r²SCAN run on non-crystalline InGaZnO4 formed by cooling at 3 kelvin per picosecond, Ga atom (neighbours O at 1.82, 1.85 and 1.90 Å; nearest metal Ga at 3.11 Å; 1.86 Å from the defect) with the most spin in its sphere at an O vacancy (charge +1; the missing O was bonded to 1 Ga and 3 Zn; nearest metals Ga at 1.9 Å, Zn at 2.1 Å, Zn at 2.8 Å, Zn at 3.1 Å and Ga at 3.3 Å) (remark: a learned potential made the glass; it may ionize in a larger cell; this form is never the stable one in HSE06) finished: s-like net spin within the atom's PAW radius = 0.113 electrons, p-projected spin density integrated over the atomic PAW sphere = 0.115 electrons, atomic d spin population ρd within the PAW radius = 0.001 electrons
LAK on r2SCAN geometries run on amorphous In-Ga-Zn oxide (In:Ga:Zn = 1:1:4), O atom (neighbours Ga at 1.86 Å (which has 4 O), Zn at 2.06 Å (5 O), Zn at 2.07 Å (4 O), Zn at 2.08 Å (4 O); 2.87 Å from the defect) at an O vacancy (charge +1; the missing O was bonded to 3 Zn; nearest metals Zn at 1.9 Å, Zn at 1.9 Å, Zn at 2.5 Å, Zn at 3.0 Å and Zn at 3.0 Å) (remark: a learned potential made the glass; it may ionize in a larger cell; this form is never the stable one in HSE06) finished: s-like net spin within the atom's PAW radius = 0.005 electrons, p-projected spin density integrated over the atomic PAW sphere = 0.038 electrons
HSE06 on r2SCAN geometries run on a-InZnO (In:Zn = 1:3), Zn atom (neighbours O at 1.85, 1.87 and 2.24 Å; nearest metal Zn at 2.67 Å; 2.44 Å from the defect) at an O vacancy (charge +1; the missing O was bonded to 2 In and 2 Zn; nearest metals In at 2.0 Å, Zn at 2.4 Å, In at 2.5 Å, Zn at 2.7 Å and Zn at 2.8 Å) (remark: a learned potential made the glass; it may ionize in a larger cell; this form is never the stable one in HSE06) finished: s-like net spin within the atom's PAW radius = 0.012 electrons, p-projected spin density integrated over the atomic PAW sphere = 0.020 electrons, atomic d spin population ρd within the PAW radius = 0.016 electrons
HSE06 on r2SCAN geometries run on a-GaZnO (Ga:Zn = 2:1), Ga atom (neighbours O at 1.88, 1.93 and 1.97 Å; H at 1.84 Å; nearest metal Ga at 2.93 Å; 1.84 Å from the defect) with the most spin in its sphere at an O vacancy holding one H (charge 0; as H on metal; the missing O was bonded to 2 Ga and 2 Zn; nearest metals Ga at 1.9 Å, Zn at 2.1 Å, Ga at 2.1 Å, Zn at 3.2 Å and Ga at 3.2 Å) (remark: a learned potential made the glass; this form is never the stable one in HSE06) finished: s-like net spin within the atom's PAW radius = 0.124 electrons, p-projected spin density integrated over the atomic PAW sphere = 0.107 electrons, atomic d spin population ρd within the PAW radius = 0.006 electrons
HSE06 on r2SCAN geometries run on Ga2O3 in the amorphous phase, O atom (neighbours Ga at 1.87 Å (which has 4 O), Ga at 1.88 Å (5 O), Ga at 1.92 Å (3 O); 2.99 Å from the defect) at an O vacancy (charge +1; the missing O was bonded to 3 Ga; nearest metals Ga at 1.7 Å, Ga at 2.0 Å, Ga at 2.3 Å, Ga at 3.1 Å and Ga at 3.2 Å) (remark: a learned potential made the glass; this form is never the stable one in HSE06) finished: s-like net spin within the atom's PAW radius = 0.007 electrons, p-projected spin density integrated over the atomic PAW sphere = 0.057 electrons
LAK on r2SCAN geometries run on amorphous In-Ga-Zn oxide (In:Ga:Zn = 1:3:6), In atom (neighbours O at 2.06, 2.11, 2.13, 2.18 and 2.22 Å; nearest metal Zn at 2.99 Å; 3.53 Å from the defect) at an O vacancy (charge +1; the missing O was bonded to 3 In and 1 Zn; nearest metals In at 2.3 Å, Zn at 2.5 Å, In at 2.5 Å, In at 2.6 Å and In at 3.0 Å) (remark: a learned potential made the glass; it may ionize in a larger cell; this form is never the stable one in HSE06) finished: s-like net spin within the atom's PAW radius = 0.003 electrons, p-projected spin density integrated over the atomic PAW sphere = -0.001 electrons, atomic d spin population ρd within the PAW radius = 0.000 electrons
r²SCAN run on a-GaZnO (Ga:Zn = 1:1), Ga atom (neighbours O at 1.83, 1.84 and 1.96 Å; nearest metal Zn at 3.02 Å; 1.87 Å from the defect) with the most spin in its sphere at an O vacancy (charge +1; the missing O was bonded to 2 Ga and 1 Zn; nearest metals Ga at 1.9 Å, Zn at 1.9 Å, Ga at 2.5 Å, Zn at 3.0 Å and Ga at 3.4 Å) (remark: a learned potential made the glass; this form is never the stable one in HSE06) finished: s-like net spin within the atom's PAW radius = 0.090 electrons, p-projected spin density integrated over the atomic PAW sphere = 0.100 electrons, atomic d spin population ρd within the PAW radius = 0.009 electrons
LAK on r2SCAN geometries run on amorphous In-Ga-Zn oxide (In:Ga:Zn = 5:1:3), In atom (neighbours O at 2.15, 2.16, 2.16, 2.19 and 2.29 Å; nearest metal In at 3.13 Å; 2.47 Å from the defect) at an O vacancy (charge +1; the missing O was bonded to 2 In, 1 Ga and 1 Zn; nearest metals Ga at 2.1 Å, In at 2.2 Å, In at 2.5 Å, Zn at 2.5 Å and In at 3.5 Å) (remark: a learned potential made the glass; the structure isn't a minimum in HSE06; it may ionize in a larger cell; this form is never the stable one in HSE06) finished: s-like net spin within the atom's PAW radius = 0.023 electrons, p-projected spin density integrated over the atomic PAW sphere = 0.015 electrons, atomic d spin population ρd within the PAW radius = 0.005 electrons
r²SCAN run on a-InGaO (In:Ga = 1:5), Ga atom (neighbours O at 1.78, 1.84 and 1.87 Å; nearest metal In at 2.67 Å; 2.27 Å from the defect) at an O vacancy holding one H (charge 0; as H on metal; the missing O was bonded to 1 In and 2 Ga; nearest metals In at 1.9 Å, Ga at 2.0 Å, Ga at 2.3 Å, Ga at 3.2 Å and Ga at 3.6 Å) (remark: a learned potential made the glass; this form is never the stable one in HSE06) finished: s-like net spin within the atom's PAW radius = 0.059 electrons, p-projected spin density integrated over the atomic PAW sphere = 0.089 electrons, atomic d spin population ρd within the PAW radius = 0.013 electrons
LAK on r2SCAN geometries run on a-GaZnO (Ga:Zn = 1:5), Zn atom (neighbours O at 1.86, 1.93 and 1.96 Å; nearest metal Ga at 2.52 Å; 2.68 Å from the defect) at an O vacancy holding one H (charge 0; as H on metal; the missing O was bonded to 1 Ga and 3 Zn; nearest metals Ga at 1.7 Å, Zn at 2.2 Å, Zn at 2.3 Å, Zn at 2.7 Å and Zn at 3.3 Å) (remark: a learned potential made the glass; it may ionize in a larger cell; this form is never the stable one in HSE06) finished: s-like net spin within the atom's PAW radius = 0.029 electrons, p-projected spin density integrated over the atomic PAW sphere = 0.054 electrons, atomic d spin population ρd within the PAW radius = 0.023 electrons
r²SCAN run on amorphous In-Ga-Zn oxide (In:Ga:Zn = 4:1:1), H atom (neighbours Ga at 1.79 Å (which has 4 O), In at 1.84 Å (5 O); nearest O at 2.47 and 2.49 Å) at an O vacancy holding one H (charge 0; as H on metal; the missing O was bonded to 1 In and 2 Ga; nearest metals In at 1.9 Å, Zn at 2.0 Å, In at 2.4 Å, In at 2.5 Å and Ga at 3.4 Å) (remark: a learned potential made the glass; the structure isn't a minimum in HSE06; this form is never the stable one in HSE06) finished: s-like net spin within the atom's PAW radius = 0.002 electrons
HSE06 on r2SCAN geometries run on In-Ga-Zn oxide (amorphous, 3:1:2 metal atomic ratio), H atom (neighbours Zn at 1.69 Å (which has 3 O), Zn at 1.96 Å (4 O); nearest O at 2.34 and 2.52 Å) with the most spin in its sphere at an O vacancy holding two H (charge +1; as two H on metals; the missing O was bonded to 2 In, 1 Ga and 1 Zn; nearest metals In at 2.1 Å, In at 2.1 Å, Ga at 2.3 Å, Zn at 2.8 Å and Ga at 3.3 Å) (remark: a learned potential made the glass; this form is never the stable one in HSE06) finished: s-like net spin within the atom's PAW radius = 0.241 electrons